According to CCSD(T)//ωB97X-D3(BJ), the electron-impact fragmentation of SeCl₄ gas into the cation SeCl₃⁺ and the atomic anion Cl⁻ (remark: not checked against measurements) has a 0 K thermochemical threshold energy of 6.34 eV.
According to PBE0-D3(BJ)//ωB97X-D3(BJ), the electron-attachment-induced cleavage of vapor-phase CFBr₂ into neutral CBr₂ and the atomic fluorine anion (remark: not checked against measurements) has a 0 K thermochemical threshold energy of 1.15 eV.
At the PBE0-D3(BJ)//ωB97X-D3(BJ) level, the gas-phase dissociative electron attachment e⁻ + Ir(EtCp)(C2H4)2 → Ir(C2H4)2⁻ + EtCp (remark: not checked against measurements) shows a 0 K thermochemical threshold energy of 2.99 eV.
According to ωB97M-V//ωB97X-D3(BJ), the electron-impact fragmentation of CH₂FO gas into the cation CH₂F⁺ and the atomic anion O⁻ (parent molecule: fluoromethoxy radical) (remark: not checked against measurements) has a 0 K thermochemical threshold energy of 11.91 eV.
According to B2GP-PLYP-D3(BJ)//ωB97X-D3(BJ), the gas-phase dissociative ionization e⁻ + SiH2(NMe3) → SiH2 + NMe3⁺ + 2 e⁻ (remark: not checked against measurements) has a 0 K thermochemical threshold energy of 9.11 eV.
At the CCSD(T)//ωB97X-D3(BJ) level, the electron-induced dipolar dissociation of gaseous HSCH₂CH₂SH into H⁻ and rearranged HSCHCH₂SH⁺ (parent molecule: 1,2-ethanedithiol) (remark: not checked against measurements) shows a 0 K thermochemical threshold energy of 10.16 eV.
At the B2GP-PLYP-D3(BJ)//ωB97X-D3(BJ) level, dissociative ionization of gaseous TeO₂(OH) to TeO₂⁺ + OH + 2e⁻ by electron impact (remark: not checked against measurements) shows a 0 K thermochemical threshold energy of 12.17 eV.
According to B2GP-PLYP-D3(BJ)//ωB97X-D3(BJ), the gas-phase dissociative ionization e⁻ + NiHBr → NiH + Br⁺ + 2 e⁻ (remark: not checked against measurements; spin-contaminated) has a 0 K thermochemical threshold energy of 14.89 eV.